Formula & Symmetry & System & Method & Result \\
\hline
ZrTiMn4 intermetallic & R3m & - & DFT (r2SCAN) & compression modulus 72 GPa \\
AcRuO3 (actinium ruthenium oxide) & Pm-3m & bands: r2scan, kelvin: 600 & r2SCAN+DMFT on the frontier bands at 600 K & instantaneous on-site magnetic moment along a single axis from dynamical mean-field theory applied to the frontier bands 1.01 μB \\
Ca2SnPF3 & P4/nmm & - & DFT (r2SCAN) & ρ_calc 3.76 g/cc; formation energy ΔEcp relative to the most competing phases 144 meV/atom; E_coh per atom 4.72 eV per atom; DOS at EF 0.23 per eV per atom \\
Co3NiPt5 intermetallic & I4mm & (1 0 5) facet & DFT (r2SCAN) & E_surf 1.99 J/m2 \\